Relaxed structures from a DFT study of Sn on C's site at the 30° Shockley partial in C (Fd-3m)

They can include metastable forms and reference structures, such as a clean host or a free molecule. Learned potentials proposed many of the starting structures, and made any amorphous part.

The defect in the dipole's cell (C575Sn, charge -1, net moment 1 μB), relaxed in r2SCAN:
576
Lattice="13.4648 -12.3769 0.6472 12.7765 12.3769 -0.4994 0 0 10.0687" pbc="T T T"
C 7.868 5.908 -0.176
C 10.815 3.851 -0.055
C 16.619 4.384 -0.078
C 16.612 5.913 -0.086
C 9.343 6.426 -0.099
C 18.057 6.43 -0.128
C 9.372 7.978 -0.07
C 9.401 1.782 -0.026
C 13.769 1.802 0.006
C 10.846 2.31 -0.019
C 15.204 2.324 -0.018
C 15.178 3.862 -0.046
C 12.269 4.368 -0.043
C 12.263 5.908 -0.047
C 13.718 6.421 -0.044
C 13.733 7.961 -0.026
C 10.853 8.486 -0.02
C 15.181 8.47 -0.037
C 10.938 10.032 0.049
C 15.209 10.01 0.001
C 8.115 -0.293 0.132
C 9.505 0.237 0.073
C 12.379 10.544 0.061
C 8.141 -1.855 0.204
C 6.737 -3.944 0.312
C 6.737 -2.457 0.303
C 5.284 -4.431 0.376
C 19.859 -4.081 0.387
C 3.862 -1.861 0.473
C 3.892 -0.282 0.564
C 2.514 0.25 0.63
C 21.765 -1.668 0.724
C 2.633 1.814 0.745
C 25.904 -0.26 0.78
C 24.489 0.274 0.819
C 4.131 2.315 0.805
C 21.623 -0.174 0.925
C 4.159 3.858 0.862
C 21.675 2.392 1.002
C 21.683 3.912 1.013
C 5.643 4.352 0.976
C 20.236 1.897 1.12
C 8.611 3.839 1.14
C 18.788 4.409 1.109
C 18.783 5.928 1.106
C 7.139 6.414 1.065
C 6.029 -0.438 1.202
C 7.183 1.744 1.154
C 15.94 1.815 1.241
C 8.639 2.293 1.186
C 17.369 2.346 1.196
C 13.002 3.855 1.224
C 17.349 3.88 1.167
C 10.074 4.363 1.183
C 14.449 4.372 1.214
C 10.071 5.91 1.177
C 14.442 5.908 1.208
C 11.537 6.423 1.21
C 15.889 6.422 1.187
C 11.559 7.966 1.236
C 15.897 7.954 1.199
C 13.021 8.479 1.249
C 14.563 -0.253 1.323
C 18.864 -0.181 1.343
C 11.65 0.252 1.328
C 15.993 0.273 1.294
C 11.589 1.796 1.264
C 13.032 2.315 1.254
C 13.071 10.023 1.3
C 14.516 10.537 1.294
C 11.761 -10.536 1.395
C 13.214 -10.025 1.393
C 13.241 -8.483 1.432
C 14.701 -7.976 1.446
C 11.781 -4.376 1.447
C 13.224 -3.86 1.434
C 13.183 -2.317 1.399
C 10.28 -1.816 1.413
C 14.619 -1.798 1.388
C 10.222 -0.272 1.357
C 7.348 0.202 1.35
C 10.352 -7.958 1.474
C 10.352 -6.428 1.481
C 14.708 -6.432 1.461
C 11.797 -5.914 1.458
C 16.169 -5.923 1.489
C 16.159 -4.372 1.475
C 8.883 -3.884 1.494
C 17.623 -3.855 1.514
C 8.857 -2.346 1.462
C 17.557 -2.292 1.486
C 20.228 0.424 1.491
C 19.116 -6.466 1.619
C 7.456 -5.938 1.56
C 7.45 -4.419 1.556
C 6.013 -1.911 1.551
C 20.606 -4.418 1.695
C 4.563 -3.918 1.66
C 4.581 -2.394 1.675
C 18.928 -1.678 1.665
C 22.112 -3.872 1.821
C 4.744 0.212 1.796
C 22.237 -2.311 1.94
C 1.798 -0.27 1.874
C 0.382 0.261 1.913
C 23.701 -1.823 1.992
C 23.777 -0.244 2.076
C 22.401 0.317 2.142
C 4.867 1.764 2.06
C 22.407 1.873 2.216
C 6.387 2.245 2.303
C 6.386 3.818 2.286
C 20.959 4.424 2.294
C 7.865 5.9 2.35
C 19.503 2.451 2.364
C 19.503 3.937 2.354
C 7.864 4.345 2.363
C 16.621 4.384 2.439
C 16.613 5.914 2.431
C 9.337 6.426 2.421
C 18.059 6.43 2.389
C 9.355 7.981 2.447
C 18.101 0.33 2.536
C 9.392 1.78 2.495
C 13.771 1.803 2.522
C 18.082 1.869 2.464
C 10.843 2.308 2.5
C 15.207 2.324 2.499
C 10.812 3.851 2.463
C 15.18 3.862 2.47
C 12.268 4.367 2.475
C 12.262 5.908 2.471
C 13.718 6.422 2.474
C 13.734 7.962 2.493
C 10.838 8.486 2.5
C 15.186 8.473 2.48
C 15.224 10.015 2.518
C 13.921 -10.549 2.638
C 12.444 -1.805 2.646
C 12.394 -0.26 2.594
C 16.71 -0.232 2.578
C 9.465 0.239 2.604
C 13.825 0.26 2.572
C 10.908 10.033 2.573
C 12.363 10.546 2.584
C 11.06 -10.004 2.683
C 15.39 -10.035 2.659
C 11.075 -8.471 2.713
C 15.424 -8.493 2.706
C 12.522 -7.964 2.701
C 12.525 -6.426 2.713
C 13.976 -5.915 2.714
C 9.613 -4.389 2.74
C 13.96 -4.374 2.701
C 11.049 -3.866 2.706
C 15.409 -3.858 2.71
C 11.015 -2.326 2.672
C 15.354 -2.312 2.675
C 8.117 -1.837 2.726
C 16.785 -1.789 2.679
C 8.023 -0.302 2.66
C 16.898 -7.99 2.752
C 8.182 -6.438 2.795
C 16.906 -6.439 2.767
C 9.625 -5.919 2.752
C 18.379 -5.929 2.834
C 18.374 -4.364 2.811
C 6.718 -3.901 2.833
C 6.704 -2.356 2.824
C 5.281 -4.422 2.893
C 19.855 -3.837 2.88
C 19.839 -2.252 2.872
C 3.897 -1.86 2.988
C 21.433 -1.765 3.141
C 3.998 -0.302 3.069
C 2.562 0.246 3.13
C 20.275 0.43 3.178
C 25.89 -0.26 3.311
C 21.601 -0.212 3.344
C 2.646 1.811 3.257
C 4.137 2.309 3.317
C 24.472 0.273 3.351
C 4.164 3.859 3.376
C 20.256 1.903 3.541
C 21.681 2.401 3.501
C 21.686 3.917 3.526
C 5.645 4.356 3.49
C 18.786 4.413 3.637
C 18.783 5.931 3.631
C 7.122 6.443 3.56
C 7.161 1.736 3.681
C 8.632 2.286 3.707
C 17.364 2.356 3.721
C 8.605 3.835 3.659
C 13.002 3.855 3.74
C 17.345 3.886 3.692
C 10.071 4.363 3.701
C 14.448 4.372 3.73
C 10.066 5.912 3.695
C 14.441 5.908 3.725
C 11.534 6.423 3.727
C 15.888 6.423 3.704
C 15.896 7.952 3.717
C 14.555 -0.253 3.846
C 18.957 -0.195 3.758
C 11.652 0.252 3.836
C 15.983 0.273 3.819
C 11.59 1.796 3.778
C 15.936 1.818 3.763
C 13.031 2.315 3.77
C 11.551 7.966 3.751
C 13.017 8.479 3.764
C 13.066 10.023 3.811
C 14.516 10.537 3.805
C 11.757 -10.537 3.919
C 13.211 -10.024 3.914
C 13.219 -3.861 3.95
C 13.175 -2.318 3.915
C 10.281 -1.817 3.924
C 14.606 -1.8 3.903
C 10.228 -0.271 3.863
C 7.271 0.2 3.935
C 13.24 -8.483 3.95
C 10.352 -7.956 3.99
C 14.701 -7.974 3.963
C 10.352 -6.427 3.998
C 14.707 -6.431 3.978
C 11.796 -5.914 3.976
C 16.17 -5.919 4.005
C 11.779 -4.377 3.964
C 16.155 -4.371 3.988
C 8.884 -3.884 4.005
C 17.62 -3.847 4.024
C 8.859 -2.347 3.973
C 17.577 -2.295 3.97
C 19.072 -1.745 4.014
C 19.116 -6.454 4.13
C 7.456 -5.937 4.07
C 7.451 -4.419 4.063
C 20.591 -4.362 4.197
C 4.559 -3.921 4.182
C 4.572 -2.401 4.212
C 5.988 -1.907 4.162
C 22.08 -3.861 4.337
C 22.113 -2.309 4.422
C 1.808 -0.271 4.379
C 4.664 0.219 4.38
C 0.39 0.26 4.419
C 23.623 -1.813 4.476
C 5.974 -0.435 4.525
C 23.705 -0.248 4.596
C 4.846 1.774 4.588
C 22.258 0.298 4.656
C 22.357 1.855 4.728
C 6.379 2.258 4.822
C 6.382 3.826 4.802
C 20.96 4.415 4.811
C 19.534 2.349 4.875
C 19.52 3.894 4.867
C 7.859 4.354 4.873
C 7.856 5.92 4.858
C 16.611 5.917 4.948
C 9.33 6.435 4.934
C 18.057 6.432 4.906
C 18.198 0.307 5.021
C 9.401 1.78 5.008
C 13.765 1.804 5.038
C 18.108 1.841 4.962
C 10.846 2.31 5.015
C 15.2 2.327 5.014
C 10.814 3.852 4.979
C 15.176 3.865 4.987
C 12.268 4.368 4.991
C 16.616 4.391 4.955
C 12.262 5.908 4.986
C 13.717 6.421 4.99
C 9.341 7.992 4.964
C 13.731 7.96 5.008
C 10.826 8.49 5.01
C 15.181 8.47 4.996
C 15.211 10.01 5.034
C 12.384 -0.26 5.11
C 16.744 -0.239 5.071
C 9.505 0.236 5.107
C 13.813 0.26 5.087
C 10.877 10.034 5.066
C 12.352 10.547 5.081
C 13.924 -10.549 5.152
C 11.039 -10.018 5.2
C 15.393 -10.037 5.173
C 11.065 -8.478 5.231
C 15.425 -8.494 5.22
C 12.517 -7.969 5.218
C 12.522 -6.429 5.229
C 13.973 -5.917 5.23
C 13.955 -4.375 5.215
C 11.046 -3.866 5.223
C 15.402 -3.859 5.22
C 11.009 -2.326 5.189
C 15.351 -2.312 5.169
C 8.141 -1.855 5.239
C 12.436 -1.805 5.161
C 16.79 -1.789 5.164
C 8.115 -0.294 5.166
C 16.898 -7.991 5.267
C 8.18 -6.437 5.313
C 16.904 -6.439 5.282
C 9.623 -5.92 5.269
C 18.375 -5.927 5.347
C 9.61 -4.388 5.258
C 18.363 -4.363 5.322
C 6.738 -3.943 5.347
C 6.737 -2.457 5.338
C 5.284 -4.43 5.41
C 19.841 -3.827 5.391
C 19.815 -2.249 5.35
C 3.863 -1.861 5.507
C 3.893 -0.282 5.598
C 21.371 -1.765 5.69
C 2.515 0.251 5.663
C 25.891 -0.262 5.81
C 2.634 1.815 5.779
C 4.132 2.316 5.838
C 21.507 -0.222 5.931
C 24.47 0.268 5.851
C 4.16 3.861 5.895
C 21.666 2.386 6.033
C 21.68 3.909 6.046
C 5.642 4.357 6.007
C 20.226 1.898 6.149
C 18.786 4.412 6.143
C 18.783 5.93 6.141
C 7.117 6.447 6.073
C 6.03 -0.438 6.237
C 7.183 1.743 6.187
C 8.639 2.292 6.218
C 17.363 2.358 6.22
C 8.61 3.837 6.17
C 17.345 3.886 6.197
C 10.073 4.365 6.214
C 14.448 4.373 6.248
C 10.068 5.914 6.208
C 14.441 5.909 6.242
C 11.534 6.424 6.239
C 15.888 6.423 6.221
C 15.897 7.954 6.233
C 14.553 -0.252 6.348
C 18.861 -0.198 6.311
C 15.981 0.275 6.317
C 11.588 1.796 6.297
C 15.934 1.819 6.268
C 13.03 2.315 6.288
C 13.002 3.855 6.258
C 11.553 7.968 6.262
C 13.017 8.479 6.276
C 13.064 10.024 6.319
C 14.513 10.537 6.318
C 11.754 -10.541 6.428
C 13.21 -10.027 6.426
C 13.173 -2.318 6.425
C 17.513 -2.301 6.438
C 10.28 -1.816 6.448
C 14.602 -1.8 6.407
C 18.957 -1.773 6.44
C 10.221 -0.272 6.391
C 7.348 0.202 6.384
C 11.649 0.252 6.362
C 13.238 -8.486 6.466
C 10.348 -7.961 6.508
C 14.698 -7.977 6.479
C 10.35 -6.429 6.515
C 14.704 -6.434 6.493
C 11.794 -5.915 6.492
C 16.162 -5.925 6.52
C 11.778 -4.378 6.48
C 16.141 -4.378 6.5
C 8.883 -3.884 6.529
C 13.218 -3.861 6.465
C 17.589 -3.856 6.526
C 8.857 -2.346 6.497
C 20.206 0.418 6.504
C 19.111 -6.454 6.646
C 7.455 -5.937 6.595
C 7.45 -4.418 6.591
C 6.014 -1.911 6.586
C 20.579 -4.355 6.711
C 4.563 -3.918 6.694
C 4.581 -2.394 6.71
C 4.744 0.212 6.83
C 22.076 -3.855 6.866
C 1.796 -0.271 6.903
C 0.379 0.26 6.942
C 22.126 -2.309 6.968
C 23.643 -1.819 6.979
C 23.751 -0.253 7.093
C 4.867 1.764 7.093
C 22.365 0.284 7.159
C 22.392 1.855 7.238
C 6.386 2.246 7.335
C 6.386 3.819 7.316
C 20.957 4.422 7.327
C 19.498 2.447 7.392
C 19.501 3.934 7.387
C 7.864 4.346 7.383
C 7.865 5.899 7.362
C 9.338 6.429 7.448
C 18.059 6.43 7.424
C 18.077 0.339 7.511
C 9.392 1.78 7.528
C 18.074 1.87 7.466
C 10.843 2.308 7.534
C 15.206 2.325 7.531
C 10.812 3.851 7.496
C 15.179 3.862 7.504
C 12.268 4.368 7.508
C 16.621 4.384 7.472
C 12.262 5.909 7.503
C 16.613 5.914 7.466
C 13.718 6.422 7.506
C 9.358 7.986 7.479
C 13.733 7.963 7.523
C 10.843 8.488 7.523
C 15.185 8.473 7.512
C 15.221 10.015 7.548
C 12.393 -0.26 7.627
C 16.688 -0.227 7.588
C 9.465 0.239 7.638
C 13.823 0.26 7.604
C 13.77 1.803 7.556
C 10.92 10.034 7.574
C 12.368 10.545 7.591
C 13.919 -10.55 7.67
C 11.051 -10.013 7.713
C 15.389 -10.037 7.691
C 11.069 -8.476 7.746
C 15.421 -8.496 7.739
C 12.519 -7.968 7.735
C 12.522 -6.429 7.746
C 13.972 -5.918 7.747
C 13.955 -4.376 7.734
C 11.049 -3.867 7.741
C 15.399 -3.86 7.737
C 11.015 -2.326 7.707
C 15.33 -2.312 7.678
C 19.567 -2.29 7.686
C 12.445 -1.805 7.679
C 16.74 -1.788 7.663
C 8.024 -0.302 7.694
C 16.893 -7.994 7.785
C 8.182 -6.439 7.83
C 16.898 -6.446 7.799
C 9.625 -5.92 7.786
C 9.613 -4.389 7.775
C 18.341 -4.382 7.831
C 8.118 -1.837 7.761
C 18.362 -5.937 7.862
C 5.281 -4.422 7.928
C 6.718 -3.901 7.868
C 19.782 -3.821 7.868
C 6.704 -2.356 7.859
C 3.896 -1.86 8.02
C 3.998 -0.302 8.102
C 2.56 0.245 8.162
C 20.259 0.407 8.186
C 21.591 -1.735 8.292
C 25.89 -0.261 8.333
C 2.644 1.809 8.29
C 21.61 -0.221 8.398
C 24.472 0.273 8.374
C 4.136 2.307 8.35
C 4.161 3.855 8.408
C 21.676 2.392 8.53
C 5.643 4.352 8.521
C 20.249 1.887 8.569
C 21.683 3.911 8.557
C 7.139 6.417 8.564
C 18.807 -1.647 8.725
C 18.875 -0.162 8.693
C 7.161 1.737 8.714
C 8.632 2.287 8.739
C 17.366 2.347 8.748
C 8.607 3.836 8.689
C 17.347 3.88 8.724
C 10.073 4.362 8.732
C 18.787 4.408 8.671
C 10.07 5.91 8.725
C 18.783 5.928 8.666
C 15.888 6.421 8.739
C 15.981 0.273 8.848
C 11.591 1.796 8.813
C 15.936 1.816 8.796
C 13.032 2.315 8.805
C 13.003 3.855 8.775
C 14.449 4.372 8.765
C 14.441 5.908 8.759
C 11.537 6.423 8.758
C 11.56 7.967 8.781
C 15.895 7.952 8.751
C 13.021 8.479 8.795
C 13.069 10.023 8.838
C 14.516 10.536 8.835
C 11.755 -10.538 8.946
C 13.21 -10.026 8.945
C 17.479 -2.275 8.943
C 14.613 -1.798 8.935
C 10.229 -0.271 8.898
C 14.556 -0.253 8.879
C 11.654 0.252 8.871
C 13.239 -8.485 8.983
C 10.351 -7.959 9.023
C 14.698 -7.976 8.997
C 10.351 -6.428 9.032
C 14.704 -6.433 9.012
C 11.796 -5.914 9.01
C 16.164 -5.925 9.039
C 11.78 -4.377 8.999
C 16.15 -4.374 9.023
C 8.884 -3.885 9.04
C 13.222 -3.86 8.986
C 17.604 -3.85 9.046
C 8.86 -2.347 9.008
C 13.181 -2.317 8.951
C 10.283 -1.816 8.96
C 7.27 0.2 8.969
C 7.456 -5.939 9.104
C 7.451 -4.42 9.098
C 19.112 -6.463 9.157
C 20.608 -4.417 9.222
C 4.559 -3.921 9.216
C 4.57 -2.402 9.246
C 5.987 -1.907 9.196
C 22.131 -3.864 9.383
C 1.808 -0.272 9.411
C 4.663 0.218 9.414
C 0.391 0.259 9.45
C 22.325 -2.277 9.477
C 23.742 -1.816 9.508
C 5.973 -0.435 9.56
C 23.742 -0.24 9.625
C 4.846 1.774 9.622
C 22.295 0.327 9.689
C 22.37 1.867 9.758
C 6.383 3.825 9.836
C 20.961 4.412 9.844
C 6.379 2.258 9.857
C 19.536 2.337 9.909
C 19.522 3.887 9.901
C 7.863 4.351 9.907
C 18.185 0.301 10.05
C 18.109 1.831 9.999
C 12.388 -0.261 10.147
C 16.743 -0.238 10.112
C 13.819 0.259 10.125
C 13.923 -10.551 10.184
C 11.046 -10.011 10.232
C 15.391 -10.04 10.207
C 11.013 -2.325 10.225
C 15.364 -2.309 10.221
Sn 19.989 -2.138 10.166
C 12.444 -1.805 10.199
C 16.8 -1.778 10.211
C 11.069 -8.475 10.264
C 15.422 -8.499 10.254
C 12.52 -7.966 10.252
C 16.891 -8.001 10.301
C 16.897 -6.457 10.316
C 8.18 -6.44 10.347
C 12.524 -6.427 10.264
C 9.624 -5.921 10.304
C 13.976 -5.915 10.265
C 9.611 -4.388 10.292
C 13.961 -4.373 10.254
C 11.048 -3.866 10.258
C 15.412 -3.856 10.262
C 18.355 -5.957 10.38
C 18.365 -4.415 10.368
